We ran GGA-PBE on Hg2AsBr [P3m1] and found that its energy of formation is -0.16 eV/atom. When BiNb2PS4 [P-3m1] is calculated with PET-OMAD-S (machine-learned potential), the energy of formation is -0.76 eV/atom. We ran GGA-PBE on palladium nickel germanide (PdNiGe2) [P21/m] (remark: doubtful: it includes the strain energy of another functional's geometry) and found that its energy of formation is -0.36 eV/atom. We ran DFT-LDA on FeAuOS [Cmme] (remark: doubtful: it includes the strain energy of another functional's geometry) and found that its energy of formation is -0.32 eV/atom. We ran SevenNet-l3i5 (machine-learned potential) on PdNb2S6 [C2/m] (remark: doubtful: it includes the strain energy of another functional's geometry) and found that its energy of formation is -0.78 eV/atom. We ran GGA-PBE on the Cu-Pt-Ga compound Cu6PtGa [P4/mmm] and found that its energy of formation is -0.11 eV/atom. We ran DFT-LDA on indium gallium aluminum nitride (InGaAlN3) [P3m1] (remark: doubtful: it includes the strain energy of another functional's geometry) and found that its energy of formation is -0.55 eV/atom. When PbGe2SiO8 [P3m1] is calculated with GGA-PBEsol, the energy of formation is -1.51 eV/atom.